Calculated properties

With RPBE//rev-vdW-DF2, we obtain for surface-bound CO on the mixed Co/Si-terminated (100) plane of CoSi (lateral cell area: 1.17 nm²) (remark: not checked against measurements; a forced packing, past saturation) an average binding energy per adsorbate at 13.7 per nm², with negative meaning bound of -0.25 eV and an average binding energy per adsorbate at 15.4 per nm², with negative meaning bound of 0.06 eV.
With optB88-vdW//rev-vdW-DF2, we obtain for an adlayer of CO on Si-terminated TaSi2(10-12) (1.53 nm² cell) (remark: not checked against measurements; lies above a mixture of thinner and denser layers in rev-vdW-DF2) an average binding energy per adsorbate at 7.9 per nm², with negative meaning bound of -0.97 eV.
With r2SCAN+rVV10//rev-vdW-DF2, we obtain for AlF/γ-TiAl(110) (Al-terminated) (lateral cell area: 1.37 nm²) (remark: not checked against measurements; at best metastable in rev-vdW-DF2; the slab's lower magnetic state isn't used) an average binding energy per adsorbate at 11.7 per nm², with negative meaning bound of -2.42 eV.
Calculations on Si-terminated CoSi2(111) with an adlayer of NO (lateral cell area: 1.12 nm²) with optB88-vdW//rev-vdW-DF2 (remark: not checked against measurements; the surface itself rearranges) yield an average binding energy per adsorbate at 9.9 per nm², with negative meaning bound of -2.00 eV, an average binding energy per adsorbate at 10.8 per nm², with negative meaning bound of -1.94 eV and an average binding energy per adsorbate at 11.7 per nm², with negative meaning bound of -1.76 eV.
Calculations on an adlayer of CO on Hf/N-terminated HfN(100) (1.03 nm² cell) with r2SCAN+rVV10//rev-vdW-DF2 (remark: not checked against measurements; the surface itself rearranges; at best metastable in rev-vdW-DF2; a forced packing, past saturation; the program warned about an electronic state) yield an average binding energy per adsorbate at 15.6 per nm², with negative meaning bound of -0.74 eV.
With RPBE//rev-vdW-DF2, we obtain for an adlayer of CH3 on Mo/Si-terminated tetragonal MoSi2(110) (1.25 nm² cell) (remark: not checked against measurements) an average binding energy per adsorbate at 0.8 per nm², with negative meaning bound of -1.48 eV, an average binding energy per adsorbate at 5.6 per nm², with negative meaning bound of -1.48 eV and an average binding energy per adsorbate at 7.2 per nm², with negative meaning bound of -1.39 eV.
With RPBE//rev-vdW-DF2, we obtain for Al-terminated Al3Ta(110) with an adlayer of CH3 (lateral cell area: 1.4 nm²) (remark: not checked against measurements; the surface itself rearranges; at best metastable in rev-vdW-DF2) an average binding energy per adsorbate at 10.0 per nm², with negative meaning bound of -1.10 eV.
Calculations on an adlayer of cod on Rh(111) (1.57 nm² cell, cod: 1,5-cyclooctadiene) with rev-vdW-DF2 (remark: not checked against measurements; the surface itself rearranges; at best metastable in rev-vdW-DF2; a forced packing, past saturation) yield an average binding energy per adsorbate at 5.1 per nm², with negative meaning bound of 1.47 eV.
With optB88-vdW//rev-vdW-DF2, we obtain for an adlayer of tmeda on Al/Co-terminated CoAl(110) (1.6 nm² cell, tmeda: tetramethylethylenediamine) (remark: not checked against measurements; at best metastable in rev-vdW-DF2) an average binding energy per adsorbate at 2.5 per nm², with negative meaning bound of -1.00 eV.
With RPBE//rev-vdW-DF2, we obtain for an adlayer of dmbd on Al-terminated RuAl(100) (1.61 nm² cell, dmbd: 2,3-dimethylbutadiene) (remark: not checked against measurements; at best metastable in rev-vdW-DF2; a forced packing, past saturation) an average binding energy per adsorbate at 5.0 per nm², with negative meaning bound of 2.38 eV.
With rev-vdW-DF2, we obtain for an adlayer of iPr-dad on Ni/Si-terminated NiSi(111) (1.54 nm² cell, iPr-dad: 1,4-diisopropyl-1,4-diazabutadiene) (remark: not checked against measurements; the surface itself rearranges; a forced packing, past saturation) an average binding energy per adsorbate at 3.2 per nm², with negative meaning bound of 0.03 eV.
With rev-vdW-DF2, we obtain for Al-terminated Al3Ti(110) with an adlayer of NH3 (lateral cell area: 1.4 nm²) (remark: not checked against measurements) an average binding energy per adsorbate at 0.7 per nm², with negative meaning bound of -0.83 eV, an average binding energy per adsorbate at 2.9 per nm², with negative meaning bound of -0.69 eV and an average binding energy per adsorbate at 4.3 per nm², with negative meaning bound of -0.62 eV.